First-principles data

Crystal	Symmetry	System	Functional	Remark	Result
NaSn2As2	C2/m	-	DFT-PBE	doubtful	density of states within about 0.4 eV of the Fermi level 0.308 states/eV per atom
YIn3N4	Pm-3m	Si substituting for N (next to 4 In and 2 Y), 1 in 16	DFT (LDA)	-	density of states within about 0.4 eV of the Fermi level 0.154 states/eV per atom
CsCl-type AlNi	-	Zn_Al, 1 out of 16	DFT-r2SCAN	-	lattice constant a 2.862 Å; mean distance from the doped site to its 8 nearest neighbours 2.500 Å; change in volume per atom 0.030 %
BaFe2PAs	I4mm	(100)-oriented surface, thickness t = 7.7 Å	DFT (LDA)	doubtful	work function 4.03 eV
C40 MoSi2	-	(0001)-oriented surface, thickness t = 4.4 Å	PET-MAD-S 1.6 (machine-learned potential)	-	surface energy 2.03 J/m²
Ga4Te2SeS	P3m1	neutral H_i, periodic cell with 32 atoms	r2SCAN+D3(BJ)	-	calculated widest gap near the Fermi level 0.744 eV; calculated gap between filled and empty levels 0.000 eV
TiGeSi	Fdd2	(010) surface, 10.8 Å film	MS2	-	density of states within about 0.2 eV of the Fermi level 0.622 states/eV per atom
HfTiSSe3	P3m1	neutral S vacancy, 24-atom cell, from the pure elements	PBE+D3(BJ)	-	formation energy 3.10 eV
ordered Mg0.5Zn0.5O	-	thin film exposing the (001) face, thickness ≈ 11 Å, Hg substituted for the outermost Zn	DFT-HSE06	-	electron affinity 3.18 eV
Pd3Ag	I4/mmm	(100)-oriented surface, thickness t = 7.8 Å	PET-OMat-S (machine-learned potential)	-	surface energy 1.35 J/m²
La2Ti2SiO9	C2/m	neutral V_O (site 7 of 7), 28-atom simulation cell, with respect to the elemental phases	SevenNet-l3i5+D3(BJ) (machine-learned potential)	-	formation energy 5.77 eV
CaMgF4	Cmmm	(010)-oriented surface, thickness t = 3.6 Å	DFT-PBEsol	-	calculated band gap 3.85 eV
TaC	P63mc	(11-20)-oriented surface, thickness t = 6.9 Å	DFT-PBE	doubtful: the average over energy may be far from the value at the Fermi level itself, and can even change the other way	density of states within about 0.2 eV of the Fermi level 0.384 states/eV per atom
MnFePdSi	F-43m	-	DFT-PBEsol	-	lattice constant a 5.809 Å
ordered In0.5Ga0.5S	P-6m2	neutral Ga_In, 32-atom simulation cell, with respect to the elemental phases	MACE-MPA-0+D3(BJ) (machine-learned potential)	-	formation energy -0.22 eV
bcc Fe	-	(001)-oriented surface, thickness t = 5.6 Å	AM05	-	net magnetic moment 2.69 μB per atom